Simulation summary

| Compound | Space group | System | Method | Remark | Result |
|---|---|---|---|---|---|
| gaseous CoF(iPr-amd) | - | name: (N,N'-diisopropylacetamidinato)fluorocobalt | B2GP-PLYP-D3(BJ)//ωB97X-D3(BJ) | not checked against measurements; spin-contaminated | adiabatic electron affinity 0.51 eV |
| the aqueous cleavage of the Si-O bond of Si(OSiH3)2(OH)-OH (a cluster model of SiO2) by water (helped by H3PO4) | - | 3 further explicit waters, etchant at 1 mol/L, associative path | ωB97M-V/SMD//B3LYP-D4 | this method missed its lab check | electronic part (gas phase) of the Gibbs activation barrier at 25 °C -16.8 kJ/mol; solvation contribution to the Gibbs free energy of activation (implicit solvent, 25 °C) 35.5 kJ/mol; ZPE correction to the activation free energy at 25 °C 1.3 kJ/mol; thermal contribution to the activation enthalpy (excluding zero-point energy) at 25 °C -2.0 kJ/mol; entropic contribution (−TΔS‡) to the Gibbs free energy of activation at 25 °C 62.6 kJ/mol |
| beta-Ga2O3 | - | Ba_Ga, 1 × 10²⁰ defects per cm³ on tetrahedral gallium sites, each of charge -1, excluding scattering by free electrons and holes, mean over crystal directions | HSE06 (partly with r2SCAN force constants) + T-matrix and Boltzmann transport | the same calculation in r2SCAN missed its lab check on dopants that give free carriers; the defect's scattering is probably a little low | lattice contribution to the thermal conductivity at 200 K 13.4 W/(m·K); lattice contribution to the thermal conductivity at 400 K 7.81 W/(m·K); lattice contribution to the thermal conductivity at 600 K 5.70 W/(m·K) |
| α-phase AlF3(11-20) | - | reaction AlBr3* → Al vacancy + AlBr3(g) at a top Al atom (originally bonded to 5 F), in-plane supercell area: 1.39 nm2 | rev-vdW-DF2//r2SCAN+rVV10 | not checked against measurements; a state may be metastable | desorption energy of the etching product 2.52 eV |
| SiO2-on-Si3N4 structure | - | added O atom (bonded to 2 Si at 1.61 to 1.79 Å with an angle of 148°; 2.6 Å into the amorphous Si3N4 from the interface) at interstitial O (charge -2; 2.6 Å into the amorphous Si3N4 from the interface) in a stack | hybrid DFT (HSE06) | one small model of the interface | q_IAO(O) in the ground state -0.93 e |
| Pt–PF3 bond cleavage in adsorbed Pt(PF3), giving Pt* + PF3*, on Pt(111) | - | - | RPBE//rev-vdW-DF2 | - | activation energy (E_a) relative to the adsorbed reactant state 0.86 eV |
| zinc-blende ZnS | F-43m | Co migration by the interstitial mechanism, path: the lowest for long-range travel, charge +1 | DFT (r2SCAN) | not checked against measurements | E_m(ΔV/V_0 = -1.5%, hydrostatic strain) 0.637 eV; E_m(ΔV/V_0 = +1.5%, hydrostatic strain) 0.542 eV; lowest migration barrier over all orientations under -2% biaxial strain in the (001) plane 0.634 eV; lowest migration barrier over all orientations under +2% biaxial strain in the (001) plane 0.522 eV; diffusion barrier for the most favourable orientation under uniaxial [110] loading, strain -1% 0.594 eV; diffusion barrier for the most favourable orientation under uniaxial [110] loading, strain +1% 0.562 eV |
| orthorhombic HfO2 | Pca2_1 | (Mg_Hf + Si_Hf) complex, charge -1, spin 1/2, about C1 symmetry, nucleus: Hf with 7 O at 2.09 to 2.22 Å, 3.58 Å from the atom with the most spin | PBEsol on HSE06 geometries | this charge is never the stable one; the electron may be partly the host's own; the isotropic part lacks core polarization | ¹⁷⁷Hf isotropic hyperfine parameter a_iso -8.75 MHz; axial part (A∥ − A_iso)/2 of the ¹⁷⁷Hf hyperfine tensor 0.23 MHz |
| A-La2O3 | - | Si_La, spin state with total moment 0 μB for defect charge +1 and 1 μB for defect charge 0 | DFT (r2SCAN) | one charge is never the lowest (negative U); depends on the cell's size; from an extrapolated curve; such values missed their lab check | Franck–Condon energy E_FC in final charge state 0, from the ground-state geometry of initial charge state +1 0.81 eV; dimensionless Huang–Rhys coupling constant S for the defect relaxing in charge state 0 from its charge +1 geometry 26 |
| α-cristobalite SiO2(101) with 4.9 × 10¹⁴ NH2 cm⁻² | - | etch step (*O)3SiF + HF(g) → (*O)2SiF2 + *OH (HF breaking the Si-O back bond), lateral cell size: 1.63 nm² | r2SCAN+rVV10 | the surface is metastable, as it has a lower form | calculated energy gap E_g of the thin slab with its surface states prior to the reaction 5.26 eV; calculated transition-state bandgap of the thin slab with surface states 5.47 eV; calculated band gap of the thin slab with adsorbed products, including surface states 5.32 eV |
| Pt on Mo's site in amorphous Mo2C | - | mean over sites | PBEsol on r2SCAN geometries | not checked against measurements; a learned potential made the glass; sites were chosen for an easy hop of the host's atom | ΔE‡ for the hop into a neighboring Mo vacancy 0.76 eV |
| bixbyite In2O3 | - | Ca_In, Wyckoff 24d, CN = 6 (O), d_avg = 2.19 Å | hybrid DFT (HSE06) | not checked against measurements | highest thermodynamically stable charge state 1 e; lowest thermodynamically stable charge state -1 e |
| gaseous SiF2ClBr | - | name: bromochlorodifluorosilane | binary-encounter-Bethe (BEB) theory on Hartree-Fock orbitals with an ωB97M-V threshold | this method missed its lab check | maximum of the total ionization cross section σ_ion(E) for electron collisions 10.1 Å² |
| amorphous Ga-Zn mixed oxide with a molar Ga-to-Zn ratio of 5:1 | - | O atom (of a hydroxyl; neighbours Ga at 1.91 Å (which has 4 O), Ga at 1.94 Å (5 O); H at 0.970 Å; 0.97 Å from the defect) at interstitial H (charge +1; as a hydroxyl; nearest metals Ga at 2.4 Å, Ga at 2.5 Å, Ga at 2.9 Å, Ga at 3.0 Å and Ga at 3.0 Å) | r2SCAN with half a core hole | such values missed their lab check; a learned potential made the glass | oxygen K-edge absorption threshold shift ΔE relative to the same atom in the absence of the defect 1.74 eV; O K-edge XAS centroid shift vs. the same atom in the defect-free structure 1.50 eV |
| gas-phase dissociative electron attachment e⁻ + NbF5(OMe2) → NbF4(OMe2) + F⁻ | - | - | B2GP-PLYP-D3(BJ)//ωB97X-D3(BJ) | not checked against measurements | 0 K thermochemical threshold energy 2.07 eV |
| one Br atom interacting with a free-standing 1H-MoS2 monolayer containing one V_S on its top face | - | final site for approach from below | rev-vdW-DF2 on r2SCAN+rVV10 geometries | - | magnetic moment from the integrated net spin density 1 μ_B |
| amorphous In-Ga-Zn oxide (In:Ga:Zn = 4:1:1) | - | In atom (bonded to 6 O at 2.12 to 2.34 Å), defect-free, quenched sample 6 | HSE06 on r2SCAN geometries | such values missed their lab check, which had only other elements; a learned potential made the glass | indium-115 quadrupolar coupling C_Q -202 MHz |
| cubic ordered AlSb0.125As0.875 | F-43m | Si_Al, ordered alloy, 16e Wyckoff site, mixed As3Sb1 coordination shell, average bond length 2.49 Å | DD-RSH-CAM + a hydrogenic model with r2SCAN's band mass | this method missed its lab check | (0/+) donor level above the valence band 1.75 eV; donor ionization energy (0/+) 0.03 eV |
| beta-Si3N4 | P63/m | interstitial Ir, charge -2, spin 1/2, about C3h symmetry, nucleus: Ir with 3 Si at 2.45 Å and 3 N at 2.57 Å, part of the defect and with the most spin | PBEsol on HSE06 geometries | this charge is never the stable one | net unpaired spin inside the atomic Voronoi polyhedron 0.355 electrons |
| amorphous Ga-Zn oxide (Ga:Zn = 2:1) | - | Zn atom (bonded to 4 O at 1.89 to 1.99 Å), defect-free, quenched sample 4 | HSE06 on r2SCAN geometries | such values missed their lab check; a learned potential made the glass | nuclear quadrupole coupling constant C_Q of ⁶⁷Zn 19.1 MHz |
| cubic ordered Mg0.125Zn0.875Se | F-43m | Li_Zn, ordered compound, not a random alloy, Wyckoff site 4b, 4 × Se at d_avg = 2.47 Å | DD-RSH-CAM | this method missed its lab check | (−/+) transition level above the valence band 0.39 eV; (−/+) transition level below the conduction band 2.81 eV |
| hydroxylated α-Al2O3(0001) surface with 15.3 bridging OH groups per nm² | - | band of the O-H stretch of hydrogen-bonded OH bonded to two Al (the higher in wavenumber of 2 such; one mode per cell) at the reacting site after the step O-SiMe3* + ZnEt2 → O-ZnEt* + SiMe3Et (earlier: SiMe3(NMe2) binds at O-H and loses NMe2 as HNMe2), slab model with a cell area of 1.4 nm² | rev-vdW-DF2 | such values missed their lab check in r2SCAN+rVV10; the product may have lower forms | harmonic frequency ω 3598 cm^-1 |
| the reaction Si3H8* → SiH3SiH2SiH2* + H* on Si-terminated MnP-type RhSi(011) (axes b < a < c) precovered with 8.8 Cl per nm² | - | 1.58 nm² cell | r2SCAN+rVV10//rev-vdW-DF2 | the same calculation in rev-vdW-DF2 missed its lab check on clean surfaces' barriers; the barrier may be too low, as DFT didn't follow the whole path; the clean surface was searched harder than the layer | ΔΔE_TS (covered − clean, each vs. gas phase) 0.55 eV |
| reaction 1/2 [CoCl2]2(g) + 5/6 Si3H8(g) → CoSi2(s) + 1/2 SiCl4(g) + 10/3 H2(g) | - | - | RPBE//rev-vdW-DF2 | this method missed its lab check, putting depositions too far uphill | reaction energy (electronic) -3.20 eV; ΔG at 200 °C with each gas at 1 bar -4.17 eV; ΔG at 300 °C with each gas at 1 bar -4.35 eV; ΔG at 400 °C with each gas at 1 bar -4.53 eV |